DFT results

Formula	System	Functional	Remark	Result
SiO2 (amorphous, dried, strained and exposed Si, free OH: 1.4/nm²)	C atom (in C3H6O; bonded to 3 H and C; 0.2 Å above the adsorbate-free surface's top heavy atom) of reacted acetone (inserted into a surface Si-O bond), θ = 0.69 nm⁻²	HSE06 ΔSCF on r²SCAN+rVV10 geometries	not checked against measurements; one small patch, and a learned potential made the glass; the surface is metastable, as it has a lower form; other products may be lower	core-level C 1s binding-energy shift (relative to C bonded to 3 H and C in gaseous acetone) -0.59 eV
bare α-Al2O3(0001)	C atom (bonded to H and 2 C, and to Al of the surface; one of 2 alike) of intact adsorbed MgCp2, coverage 0.73 per nm²	HSE06 ΔSCF on r²SCAN+rVV10 geometries	not checked against measurements; partly dissociated, with a bond stretched by over 18%	C 1s core-level shift with respect to C bound to H, 2 C and Mg in gas-phase magnesocene -0.96 eV
4H-SiC/SiO2 heterostructure formed on the polar faces	C atom (bonded to 4 Si at 1.85 to 1.90 Å; 3.4 Å from the defect's centre; 0.7 Å into the 4H-SiC from the interface at the C face (000-1) of 4H-SiC) at interstitial H (charge -1; 1.7 Å into the amorphous SiO2 from the interface at the C face (000-1) of 4H-SiC) in a stack	PBEsol ΔSCF on HSE06 geometries	atoms' shifts narrowly missed their lab check; one small model of the interface; atoms move off their sites	C 1s binding energy minus its average over interior sites of the 4H-SiC without the defect -0.43 eV; initial-state contribution to the C 1s core-level shift relative to the mean line position inside defect-free 4H-SiC -0.64 eV; final-state contribution to the C 1s core-level shift relative to the mean line inside defect-free 4H-SiC 0.21 eV
pristine am-InGaZnO4 surface	C atom (in C4H10Ga; bonded to 2 H, C and Ga; C-C 1.53 Å, C-Ga 1.96 Å) of reacted GaEt3 (split into C4H10Ga (on O) and C2H5 (on Ga)), θ = 0.86 nm⁻²	HSE06 ΔSCF on r²SCAN+rVV10 geometries	not checked against measurements; one small patch, and a learned potential made the glass; other products may be lower	core-level C 1s binding-energy shift (relative to C bonded to 2 H, C and Ga in gaseous GaEt3) -0.47 eV
O(2×1)/Mo(110) with threefold-hollow adsorption at θ_O = 0.5	C atom (bonded to 2 H and 2 C) of intact adsorbed EtCOOH, θ = 0.89 nm⁻²	RPBE ΔSCF on r²SCAN+rVV10 geometries	not checked against measurements	core-level C 1s binding-energy shift (relative to C bonded to 2 H and 2 C in gaseous EtCOOH, after adding the adsorbate-free surface's work function) -0.63 eV
HfO2(-111) (monoclinic, clean surface)	C atom (bonded to 3 H and N; one of 4 alike) of intact adsorbed SiMe2(NMe2)2, θ = 0.76 nm⁻²	r²SCAN ΔSCF on r²SCAN+rVV10 geometries	not checked against measurements; at best metastable, as a reacted form is lower	C 1s core-level shift with respect to C bound to 3 H and N in gaseous bis(dimethylamino)dimethylsilane 0.06 eV; C 1s core-level shift in the initial-state approximation, referenced to C bonded to 3 H and N in gaseous Me2Si(NMe2)2 1.17 eV; relaxation part of the C 1s BE shift with respect to C bonded to 3 H and one N in gas-phase BDMADMS -1.11 eV
4H-CSi	P_Si-H_i associate, 4H polytype, charge 0, on the Si site with 4 C at 1.89 to 1.90 Å, atom: C with 3 Si at 1.90 to 1.91 Å and 1 P at 1.98 Å, 2.0 Å from the defect	HSE06 ΔSCF on r²SCAN geometries	such values missed their lab check	C 1s core-level shift relative to the same site in the perfect crystal 0.18 eV; C 1s core-level shift with respect to the site-averaged pristine bulk value 0.21 eV
clean Ru(0001)	C atom (in CH3; bonded to 3 H, and to 3 Ru of the surface) of reacted AlHMe2 (split into CH4Al (on Ru) and CH3 (on Ru)), θ = 0.99 nm⁻²	r²SCAN ΔSCF on r²SCAN+rVV10 geometries	not checked against measurements; other products may be lower	core-level C 1s binding-energy shift (relative to C bonded to 3 H and Al in gaseous AlHMe2, after adding the adsorbate-free surface's work function) -0.53 eV; initial-state part of the C 1s shift (relative to C bonded to 3 H and Al in gaseous AlHMe2, after adding the adsorbate-free surface's work function) 2.78 eV; final-state (screening) part of the C 1s shift (relative to C bonded to 3 H and Al in gaseous AlHMe2, after adding the adsorbate-free surface's work function) -3.31 eV